Computed values

triclinic Hf3O8Zr [P-1] | HSE | theoretical lowest direct bandgap 5.62 eV | calculated density 9.01 g/cm³ | energy above the convex hull of competing phases 0 meV/atom
Cu16Cd8ZrSn7Te32 [I-42m] | r2SCAN+rVV10 | total magnetic moment per atom 0.0 μ_B/atom
Ca24Co5GaO36 [P-3] | r2SCAN+U | bulk modulus B_0 123 GPa
monoclinic Ag3RbTe2 [C2/m] | r2SCAN+rVV10 | theoretical electronic band gap 0.6 eV